Computed values

r2SCAN gives Ta4CN3 [P-6m2] a modulus of rigidity of 232 GPa and a Young's modulus (Y) of 567 GPa.
r2SCAN+rVV10 predicts that KBa2IrO6 [P2_1/c] has a modulus of rigidity of 26 GPa and a Young's modulus (Y) of 69 GPa.